Relaxed structures from a DFT study of a recoiling Ga atom in GaP (F-43m); bonded to 4 P, 144-atom cell at 0 K, 53° from pointing at a bonded neighbour, on a line that passes 1.8 Å from the P atom 4.2 Å ahead

They can include metastable forms, forms that only their symmetry keeps from distorting, and reference structures, such as a clean host or a free molecule. Many lattices were held, and may come from another functional. Learned potentials proposed many of the starting structures, and made any amorphous part.

A supercell (72 Ga and 72 P atoms), relaxed in r2SCAN:
144
Lattice="10.9336 -8.2002 -8.2002 10.9336 -8.2002 8.2002 -10.9336 -8.2002 8.2002" pbc="T T T"
Ga 8.2 -8.2 -5.467
P 6.834 -9.567 -4.1
P 12.3 -9.567 -4.1
Ga 8.2 -10.934 -2.733
Ga 13.667 -10.934 -2.733
Ga 5.467 -8.2 -2.733
Ga 10.934 -8.2 -2.733
P 6.834 -12.3 -1.367
P 12.3 -12.3 -1.367
P 4.1 -9.567 -1.367
P 9.567 -9.567 -1.367
P 6.834 -6.834 -1.367
P 4.1 -4.1 -1.367
Ga 2.733 -13.667 0
Ga 8.2 -13.667 0
Ga 13.667 -13.667 0
Ga 0 -10.934 0
Ga 5.467 -10.934 0
Ga 10.934 -10.934 0
Ga 2.733 -8.2 0
Ga 8.2 -8.2 0
Ga 0 -5.467 0
Ga 5.467 -5.467 0
Ga 2.733 -2.733 0
Ga 0 0 0
P 1.367 -15.034 1.367
P 6.834 -15.034 1.367
P 12.3 -15.034 1.367
P 17.767 -15.034 1.367
P -1.367 -12.3 1.367
P 4.1 -12.3 1.367
P 9.567 -12.3 1.367
P 15.034 -12.3 1.367
P 1.367 -9.567 1.367
P 6.834 -9.567 1.367
P 12.3 -9.567 1.367
P -1.367 -6.834 1.367
P 4.1 -6.834 1.367
P 1.367 -4.1 1.367
P -1.367 -1.367 1.367
Ga 2.733 -16.4 2.733
Ga 8.2 -16.4 2.733
Ga 13.667 -16.4 2.733
Ga 0 -13.667 2.733
Ga 5.467 -13.667 2.733
Ga 10.934 -13.667 2.733
Ga 16.4 -13.667 2.733
Ga -2.733 -10.934 2.733
Ga 2.733 -10.934 2.733
Ga 8.2 -10.934 2.733
Ga 13.667 -10.934 2.733
Ga 0 -8.2 2.733
Ga 5.467 -8.2 2.733
Ga 10.934 -8.2 2.733
Ga -2.733 -5.467 2.733
Ga 2.733 -5.467 2.733
Ga 0 -2.733 2.733
P 6.834 -17.767 4.1
P 12.3 -17.767 4.1
P -1.367 -15.034 4.1
P 4.1 -15.034 4.1
P 9.567 -15.034 4.1
P 15.034 -15.034 4.1
P -4.1 -12.3 4.1
P 1.367 -12.3 4.1
P 6.834 -12.3 4.1
P 12.3 -12.3 4.1
P -1.367 -9.567 4.1
P 4.1 -9.567 4.1
P 9.567 -9.567 4.1
P -4.1 -6.834 4.1
P 1.367 -6.834 4.1
P 6.834 -6.834 4.1
P -1.367 -4.1 4.1
P 4.1 -4.1 4.1
Ga 8.2 -19.134 5.467
Ga 13.667 -19.134 5.467
Ga 5.467 -16.4 5.467
Ga 10.934 -16.4 5.467
Ga -2.733 -13.667 5.467
Ga 2.733 -13.667 5.467
Ga 8.2 -13.667 5.467
Ga 13.667 -13.667 5.467
Ga -5.467 -10.934 5.467
Ga 0 -10.934 5.467
Ga 5.467 -10.934 5.467
Ga 10.934 -10.934 5.467
Ga -2.733 -8.2 5.467
Ga 2.733 -8.2 5.467
Ga 8.2 -8.2 5.467
Ga -5.467 -5.467 5.467
Ga 0 -5.467 5.467
Ga 5.467 -5.467 5.467
P 6.834 -20.501 6.834
P 12.3 -20.501 6.834
P 4.1 -17.767 6.834
P 9.567 -17.767 6.834
P 1.367 -15.034 6.834
P 6.834 -15.034 6.834
P 12.3 -15.034 6.834
P -1.367 -12.3 6.834
P 4.1 -12.3 6.834
P 9.567 -12.3 6.834
P -4.1 -9.567 6.834
P 1.367 -9.567 6.834
P 6.834 -9.567 6.834
P 12.3 -9.567 6.834
P -6.834 -6.834 6.834
P -1.367 -6.834 6.834
P 4.1 -6.834 6.834
Ga 8.2 -21.867 8.2
Ga 5.467 -19.134 8.2
Ga 2.733 -16.4 8.2
Ga 8.2 -16.4 8.2
Ga 0 -13.667 8.2
Ga 5.467 -13.667 8.2
Ga -2.733 -10.934 8.2
Ga 2.733 -10.934 8.2
Ga 8.2 -10.934 8.2
Ga -5.467 -8.2 8.2
Ga 0 -8.2 8.2
Ga 5.467 -8.2 8.2
P 6.834 -17.767 9.567
P -1.367 -15.034 9.567
P 4.1 -15.034 9.567
P -4.1 -12.3 9.567
P 1.367 -12.3 9.567
P 6.834 -12.3 9.567
P -6.834 -9.567 9.567
P -1.367 -9.567 9.567
P 4.1 -9.567 9.567
Ga 5.467 -16.4 10.934
Ga -2.733 -13.667 10.934
Ga 2.733 -13.667 10.934
Ga -5.467 -10.934 10.934
Ga 0 -10.934 10.934
Ga 5.467 -10.934 10.934
P 4.1 -17.767 12.3
P 1.367 -15.034 12.3
P -1.367 -12.3 12.3
P 4.1 -12.3 12.3
Ga 2.733 -16.4 13.667
Ga 0 -13.667 13.667
P -1.367 -15.034 15.034

A supercell after a recoil (72 Ga and 72 P atoms), relaxed in r2SCAN:
144
Lattice="10.9336 -8.2002 -8.2002 10.9336 -8.2002 8.2002 -10.9336 -8.2002 8.2002" pbc="T T T"
Ga 8.3 -8.234 -5.467
Ga 10.944 -11.001 -5.382
P 15.118 -12.278 -4.082
P 6.945 -9.607 -4.114
P 12.386 -9.559 -4.124
Ga 10.947 -13.577 -2.799
Ga 8.379 -11.011 -2.813
Ga 5.581 -8.235 -2.786
Ga 16.499 -13.659 -2.575
Ga 13.659 -10.822 -2.626
P 6.944 -12.312 -1.411
P 12.388 -12.321 -1.36
P 4.221 -9.583 -1.387
P 9.666 -9.584 -1.387
P 6.964 -6.866 -1.412
P 4.178 -4.075 -1.404
Ga 5.569 -5.477 -0.166
Ga 2.728 -8.306 -0.11
Ga 2.841 -13.682 -0.011
Ga 8.299 -13.663 -0.037
Ga 13.765 -13.651 0.02
Ga 5.581 -10.984 -0.039
Ga 0.097 -10.937 -0.015
Ga 11.03 -10.925 0
Ga 8.321 -8.223 -0.025
Ga 2.806 -2.744 0.002
Ga 0.013 -5.559 0.057
P 6.963 -9.611 1.33
P 4.189 -6.854 1.341
P 1.407 -4.082 1.342
P 9.682 -17.752 1.365
P 1.465 -15.034 1.362
P 6.938 -15.026 1.355
P 12.401 -15.035 1.364
P 17.872 -15.042 1.37
P -1.263 -12.293 1.369
P 4.208 -12.312 1.356
P 9.671 -12.311 1.355
P 15.142 -12.294 1.374
P 1.452 -9.575 1.382
P 12.41 -9.569 1.362
P -1.272 -1.397 1.374
P -1.399 -6.702 1.491
Ga 0.011 -8.136 2.639
Ga 5.567 -18.97 2.738
Ga 2.829 -16.378 2.746
Ga 8.313 -16.37 2.72
Ga 13.776 -16.409 2.715
Ga 0.1 -13.668 2.727
Ga 5.574 -13.668 2.728
Ga 11.035 -13.668 2.728
Ga 16.51 -13.667 2.729
Ga 2.829 -10.957 2.712
Ga 8.312 -10.968 2.739
Ga -2.633 -10.901 2.724
Ga 13.773 -10.927 2.743
Ga 5.569 -8.364 2.718
Ga 2.648 -5.467 2.73
Ga 5.544 -5.464 2.736
P -3.897 -6.705 3.967
P -1.398 -4.236 3.966
P 9.7 -20.477 4.119
P 12.412 -17.766 4.096
P 6.964 -17.726 4.127
P -1.263 -15.042 4.086
P 4.207 -15.023 4.101
P 9.671 -15.026 4.103
P 15.143 -15.041 4.085
P -3.995 -12.292 4.087
P 1.462 -12.302 4.094
P 6.938 -12.311 4.105
P 12.398 -12.302 4.095
P 4.175 -9.598 4.122
P 9.681 -9.584 4.093
P -1.271 -9.538 4.084
P 1.407 -6.855 4.116
P 6.941 -6.849 4.108
Ga 13.782 -19.163 5.435
Ga -2.621 -13.659 5.43
Ga 13.764 -13.685 5.438
Ga -5.364 -10.912 5.435
Ga 0.094 -10.901 5.429
Ga -2.682 -8.107 5.369
Ga -5.308 -5.535 5.395
Ga 8.322 -19.116 5.481
Ga 0.096 -16.398 5.473
Ga 5.582 -16.351 5.496
Ga 11.031 -16.412 5.458
Ga 2.838 -13.654 5.468
Ga 8.3 -13.673 5.496
Ga 5.569 -10.961 5.482
Ga 11.028 -10.968 5.494
Ga 2.805 -8.193 5.454
Ga 8.377 -8.31 5.572
P 9.682 -23.232 6.845
P 12.411 -20.501 6.833
P 9.666 -17.753 6.842
P 4.222 -17.748 6.847
P 1.476 -15.034 6.826
P 12.387 -15.015 6.819
P -1.253 -12.304 6.814
P 4.203 -12.315 6.841
P 1.463 -9.567 6.828
P 12.397 -9.569 6.829
P -4.002 -9.534 6.797
P -6.729 -6.821 6.816
P -1.27 -6.822 6.802
P 6.963 -20.471 6.869
P 6.944 -15.024 6.868
P 9.664 -12.313 6.857
P 6.931 -9.602 6.861
P 4.177 -6.862 6.862
Ga -2.557 -10.826 8.089
Ga 8.313 -21.877 8.226
Ga 5.582 -19.101 8.245
Ga 2.848 -16.37 8.226
Ga 0.13 -13.654 8.188
Ga 2.849 -10.927 8.189
Ga -10.838 -8.235 8.23
Ga -5.363 -8.174 8.175
Ga 0.097 -8.167 8.163
Ga 5.571 -8.224 8.223
Ga 8.377 -16.327 8.268
Ga 5.625 -13.6 8.262
Ga 8.251 -11.03 8.288
P -1.234 -15.06 9.537
P -6.759 -9.536 9.534
P 6.945 -17.728 9.572
P 4.226 -15.025 9.568
P -3.994 -12.288 9.551
P 1.483 -12.3 9.563
P 4.206 -9.584 9.578
P 7.036 -12.433 9.691
Ga 0.13 -16.409 10.944
Ga -2.486 -13.669 10.928
Ga 2.866 -13.667 10.931
Ga 5.629 -11.005 10.867
Ga 0.131 -10.925 10.916
Ga 5.627 -16.331 10.991
P 4.205 -17.751 12.28
P 1.483 -15.034 12.298
P 4.227 -12.308 12.293
Ga 2.848 -16.408 13.67
Ga 0.13 -13.68 13.672
